Simulation summary

r2SCAN meta-GGA predicts that Cr$_{3}$VAl$_{4}$ in P4/mmm, tetragonal has a magnetic moment per atom of 1.38 μB per atom. DFT-LDA gives Ge$_{8}$SiC$_{7}$ in P3m1, trigonal (2 GPa) a near-Fermi-level density of states (DOS, window half-width ≈ 0.4 eV) of 0.234 states/eV per atom. v2-sregTM predicts that ordered ZnPbS$_{0.5}$SeTe$_{0.5}$ in Amm2, orthorhombic (remark: doubtful) has a direction-averaged hole mass m$_{h}$ (harmonic mean) of 0.492 m_e. r2SCAN meta-GGA predicts that SiGe5O12 in Cm (at 1.5 GPa) has an average volume per atom of 13.7 A^3/atom. HSE12s predicts that PuAl$_{3}$ in Pm$\bar{3}$m, cubic (remark: not the ground state) has a computed VBM–CBM gap of 0.00 eV. HSE06 hybrid DFT gives ThCu2Sb2 in P-3m1 a computed VBM–CBM gap of 0.00 eV. PBEsol+DMFT gives MnWB in P4/mbm (on the lattice of MoWB) a computed VBM–CBM gap of 0.00 eV. r2SCAN meta-GGA predicts that PdPbI$_{6}$ in R$\bar{3}$m, rhombohedral (under biaxial strain of -0.75% in the (0001) plane) has an elastic strain energy of 0.250 meV/atom and a mean in-plane stress (negative in compression) of -0.137 GPa. HSE06 hybrid DFT gives langasite-type La$_{3}$Ga$_{5}$SnO$_{14}$ (under biaxial strain of -3% in the (0001) plane) a computed minimum direct energy gap of 5.378 eV, an elastic strain energy of 18.24 meV/atom and a mean in-plane stress (negative in compression) of -7.169 GPa. Experiment gives unstrained La3Ga5SnO14 (langasite family, P321) a band gap of 4.6 eV. r2SCAN meta-GGA predicts that NaZnF$_{3}$ in R3c, rhombohedral has a conduction-band effective mass of 0.50 m_e. rVV10 gives fcc Ar (remark: doubtful) a direction-averaged hole mass m$_{h}$ (harmonic mean) of 2.250 m_e. HSE06 hybrid DFT predicts that LiRhSe2 in R-3m has a computed minimum direct energy gap of 1.884 eV.